Calculated properties

Within HSE06+D3, an isolated sheet of Bi₂S₂Te (R3̄m) (layer count 2) is found to have a theoretical energy gap of 1.88 eV. Within r2SCAN, a Co_Ni center in InNi₄Y (F4̄3m) (site fraction 1/16) (remark: doubtful) is found to have a total magnetic moment per cell of 2.316 μ_B. Within r2SCAN+D3(BJ)-ATM, Nb₄Ti (C2/m) is found to have a density of states N(E) averaged over approximately EF ± 0.2 eV of 1.367 states/eV per atom. A (112̄0) slab of Hf₂CSn (R3m) (film 8.2 angstroms in thickness) was studied in LDA, where its density of states N(E) averaged over approximately EF ± 0.2 eV equals 0.472 states/eV per atom. P substituting for As in MgPd7As2Te2 (I4/mmm) (1 in 4) was studied in r2SCAN, where its substitution energy equals -0.29 eV. Within r2SCAN+D3(BJ)-ATM, P substituting for As (next to 1 Ga and 3 In) in In2GaAlAs4 (Pm) (1 in 16) (remark: doubtful: it includes the strain energy of another functional's geometry) is found to have a substitution energy of -0.11 eV. Within r2SCAN+D3(BJ), an isolated sheet of Hg₄TeSO₈ (P2) (1 ML) is found to have an ionization energy of 7.26 eV. A (010) slab of InCdAgS₃ (Cm) (film 8.1 angstroms in thickness) was studied in LDA, where its electron affinity (EA) equals 4.80 eV. Within r2SCAN, a K_Cs center in CsBF₄ (Pnma) (site fraction 1/4) is found to have a substitution energy of 0.23 eV. ordered Al₀.₇₅In₀.₂₅N (Pm3̄m) was studied in r2SCAN, where its Debye temperature (elastic) equals 883.6 K. A (010) slab of Pd₃Pt₄ (Immm) (film 7.8 angstroms in thickness) was studied in HSE06, where its E_vac − EF equals 5.49 eV. A Ta_Zr center in AlTiZr₂ (Fm3̄m) (site fraction 1/16) was studied in LDA, where its density of states N(E) averaged over approximately EF ± 0.4 eV equals 1.395 states/eV per atom, its spin polarization ratio near the Fermi energy equals 0.88 % and its largest single-site spin moment (m_max) equals 0.752 μ_B. Within PBEsol, In₅CuPd₆ (C2/m) is found to have a density of states N(E) averaged over approximately EF ± 0.4 eV of 0.378 states/eV per atom. Co₂MgB₂ (I4/mmm) was studied in LDA, where its theoretical energy gap equals 0.00 eV. A (101) slab of TaMgN₂ (I4₁/amd) (film 7.7 angstroms in thickness) was studied in r2SCAN+SOC (remark: doubtful), where its E_vac − EF equals 2.54 eV. Within PBEsol, a (010) slab of CuSbTe (Pnma) (film 8.6 angstroms in thickness) is found to have a specific surface energy of 0.43 J m-2. Te substituting for S (site 7 of 7) in W3ReS7Se (P3m1) (1 in 21) was studied in r2SCAN+D3(BJ), where its a-axis length equals 3.182 Å, its lattice parameter c equals 25.31 Å, its average nearest-neighbor distance at the 3-coordinate dopant site equals 2.706 Å and its per-atom volume change ΔV/V0 equals 2.014 %. Within LDA, a neutral v_N center (site 1 of 3) in ordered YSc₁.₅Al₀.₅N₃ (C2) (48-atom supercell, referenced to the pure elements) (remark: doubtful: it includes the strain energy of another functional's geometry) is found to have a formation energy E_f of 3.48 eV. The (0001) surface of PtAg (R-3m) (9.4 Å film) was studied in EAM (force field), where its specific surface energy equals 0.72 J m-2. Within HSE06, a Ru_Al center (site 2 of 3) in Al₅Mo (P6₃22) (site fraction 1/40) is found to have a density of states N(E) averaged over approximately EF ± 0.4 eV of 0.199 states/eV per atom. A (010) slab of W₂Ta₃C₅ (Immm) (film 6.6 angstroms in thickness) was studied in r2SCAN, where its density of states N(E) averaged over approximately EF ± 0.2 eV equals 0.520 states/eV per atom. Within PBEsol, a Te_Se center (next to 3 Cd and 1 Zn) in ZnCd₂Se₃ (P31m) (site fraction 1/18) is found to have a substitution energy of 0.63 eV. Within r2SCAN+D3(BJ), a P_S center (next to 3 Pt) in Pt₃Sn₂S₂Se₈ (P3m1) (site fraction 1/6) is found to have a density of states N(E) averaged over approximately EF ± 0.4 eV of 0.125 states/eV per atom. Os substituting for Fe in LiNbFeSn (F-43m) (1 in 8) was studied in DD-RSH-CAM, where its theoretical widest gap in the density of states around EF equals 0.574 eV and its theoretical highest occupied to lowest unoccupied eigenvalue gap equals 0.574 eV. The (100) surface of rutile GeO2 (P42/mnm) (6.6 Å film) was studied in r2SCAN, where its theoretical smallest direct gap equals 3.082 eV. In the lab, bulk GeO2 (rutile, P42/mnm) shows a band gap of 4.68 eV. Within PBEsol, β-Pt₂Si is found to have an a-axis length of 6.489 Å and a lattice parameter c of 3.545 Å. Experiment gives Pt2Si (P-62m) a = 6.44, c = 3.573 Å (Fe2P type). A neutral v_Ag center in ZnAgPd₂ (P4/mmm) (32-atom supercell, referenced to the pure elements) was studied in PBEsol, where its formation energy E_f equals 1.61 eV. AuPtNb₁₀ (P1̄) was studied in PBEsol, where its volume per atom equals 17.3 Å3/atom. Mo₂VTi₂ (R3̄m) was studied in BLYP, where its density of states N(E) averaged over approximately EF ± 0.4 eV equals 1.249 states/eV per atom. Within HSE06, Sr3HfV2O9 (P-3m1) is found to have a density of states N(E) averaged over approximately EF ± 0.4 eV of 0.003 states/eV per atom and a largest single-site spin moment (m_max) of 0.850 μ_B. Hf3Co6B3SiGe2 (Fmm2) was studied in PBEsol (remark: doubtful: it relaxed to a cell whose proportions differ from the given one's by over 8%), where its E_f equals -0.65 eV atom⁻¹. PtNiCoCr (Pmmm) was studied in PBEsol (remark: doubtful), where its bulk modulus equals 227 GPa.